DFT results

## Br4Cl4Cs3Fr (space group Amm2)
B3PW91 results
remark: doubtful: it includes the strain energy of another functional's geometry
mixing energy relative to FrBrCl and CsBrCl in the C2/m structure: 0.052 meV per atom